Computed values

Q: What does r²SCAN shifted to the HSE06 gap give for CsNO3 [Pmmn]?
A: The photon energy hν at the 1 per micron onset of direct absorption is 6.48 eV, the calculated onset–gap separation (E_onset − E_gap) is 1.25 eV, the photon energy hν at the 10 per micron onset of direct absorption is 6.55 eV, the α at 589 nm (direct transitions only) is 0.00 per μm and the maximum theoretical PV efficiency for a 0.5-micrometer-thick absorber (direct absorption only) is 0.0 %.